Computed values

A (110) slab of Cs1 S2 Se1 Ti1 (space group P-1, #2) (3.4-Å-thick slab) was studied in HSE (remark: doubtful: the k-mesh, or the interpolation on it, may be too coarse), where its theoretical band gap equals 0.5 eV.
Within CAM-B3LYP, Sr6IrRhC6P4N2 (space group Pm) is found to have a theoretical band gap of 2.7 eV.
Within DFT-LDA, TiTaNbIr (space group F-43m) is found to have a theoretical band gap of 0.0 eV.
Within PBEsol+DMFT, Mg1 O3 V1 (space group Cmcm, #63) is found to have a theoretical band gap of 1.5 eV.
Within HSE, a (001) slab of Ni1 O4 V1 (space group C2/m, #12) (6.0-Å-thick slab) is found to have a theoretical band gap of 1.5 eV.
A (001) slab of C2 Tc1 U1 (space group Pnma, #62) (11.0-Å-thick slab) was studied in HSE, where its theoretical band gap equals 0.0 eV.
A (110) slab of Co1 Ir1 Sc1 Sn1 (space group F-43m, #216) (8.9-Å-thick slab) was studied in HSE, where its theoretical band gap equals 0.0 eV.
Within HSE, a (110) slab of Co3 Fe2 Pt5 (space group P4/mmm, #123) (3.8-Å-thick slab) is found to have a theoretical band gap of 0.0 eV.
Within GGA-PBEsol, SrAuAg2 (space group R3m) is found to have a theoretical band gap of 0.0 eV.
Within N12, La2Co2O5 (space group C2/c) is found to have a theoretical band gap of 0.0 eV.
A (100) slab of As2 Ba1 Cr1 Cu1 (space group I-4m2, #119) (4.1-Å-thick slab) was studied in HSE (remark: doubtful), where its theoretical band gap equals 0.5 eV.
The (100) surface of Hg4ZnS5 (space group I-4m2) (8.1 Å film) was studied in HSE12, where its theoretical band gap equals 2.0 eV.